DFT results

| Compound | Case | Theory | Remark | Result |
|---|---|---|---|---|
| a free-standing (001) film of 6 cation layers cut from polar orthorhombic (Pca21) Hf0.5Zr0.5O2 | polar axis c, Hf and Zr in alternate planes, at -3% biaxial strain, bare, faces named by its polarization as cut | PBEsol on r2SCAN+rVV10 geometries | not checked against measurements; the film left that phase as it relaxed, and what it became depends on the search | surface excess energy per unit area, averaged over both sides and referenced to the equally strained crystal 1.399 J/m2; E − E_bulk(monoclinic P21/c, unstrained) 503.3 meV per cation; vacuum level offset ΔE_vac (positive polar face minus negative polar face) 0.00 eV |
| substrate-free HfO₂ film with a thickness of 5 cation layers, cut parallel to the (111) plane of the polar Pca21 crystal | polar axis along c, under -1.5% biaxial strain, clean surfaces | one-shot HSE06 on r2SCAN+rVV10 orbitals and geometries | not checked against measurements; includes the effect of the field from its faces' net charge | surface excess energy per unit area, averaged over both sides and referenced to the equally strained crystal 1.291 J/m2; E − E_bulk(monoclinic P21/c, unstrained) 446.4 meV per cation |
| a free-standing (010) film of 2 cation layers cut from polar orthorhombic (Pca21) ZrO2 | polar axis c, in-plane lattice relaxed, with areas as cut, bare | one-shot HSE06 on r2SCAN+rVV10 orbitals and geometries | not checked against measurements; the film left that phase as it relaxed, and what it became depends on the search | slab energy in excess of the bulk crystal divided by the total area of both surfaces 0.604 J/m2; energy difference E − E_m (m: bulk monoclinic P21/c phase) 568.1 meV per cation |